Bi2Sn3Te2S4 [R-3m] / r2SCAN+rVV10 / net spin moment 0.00 μ_B/atom
CuTiO3 [P-1] / r2SCAN+U / maximum atomic magnetic moment μ_max 0.71 μB / Js 0.00 T / ferromagnetic stabilization energy relative to the lowest competing magnetic order -5 meV per magnetic atom
Co-åkermanite (Ca2CoSi2O7) / r2SCAN+U, with HSE06's ε∞ / highest Γ-point phonon frequency including LO–TO splitting 1090 cm^-1
CaEr2Fe4Ge4 [Immm] / r2SCAN meta-GGA / average volume per atom 17.6 Å^3/atom
Si2(CN2)N2 [Aea2] / HSE06 hybrid DFT / calculated Eg^dir 5.82 eV
YAuGe [P63mc] / r2SCAN meta-GGA / net spin moment 0.00 μ_B/atom
Co4Ga3Ge [R3] / r2SCAN meta-GGA / ρ 8.82 g/cm^3 / signed distance to the hull of all other phases (positive above) 50 meV per atom / E_coh 4.03 eV atom⁻¹ / DOS at EF 0.77 per eV per atom
Sr3Bi2O [Cmcm] / HSE06 hybrid DFT / calculated energy band gap 0.00 eV